DFT results

## bare NiSi(010), in the setting Pnma, whose b is the shortest axis, surface Ni atom (bonded to 5 Si, and to Ga of the adsorbate; 0.1 Å above the adsorbate-free surface's top heavy atom) beside reacted GaMe3 (split into CH3Ga (on Ni and Si) and 2 × CH3 (on Si)), coverage 0.89 per nm²
PBEsol ΔSCF on r²SCAN+rVV10 geometries results
remark: its lab check passed, but had no case like this; the thin slab distorts; the surface is metastable, as it has a lower form; its calibration, in a metal, may not carry over; other products may be lower
Ni 2p3/2 core-electron binding energy (CEBE) from E_F on a scale anchored to one measured line: 853.05 eV

## bare NiAl(110), surface Ni atom (bonded to H, 6 Al and 4 Ni, and to Si of the adsorbate; level with the adsorbate-free surface's top heavy atom) beside intact adsorbed SiH3, coverage 1.08 per nm²
RPBE ΔSCF on r²SCAN+rVV10 geometries results
remark: its lab check passed, but had no case like this
Ni 2p3/2 core-electron binding energy (CEBE) from E_F on a scale anchored to one measured line: 853.06 eV
binding energy offset of the nickel 2p3/2 photoemission peak from the substrate's own peak: 0.19 eV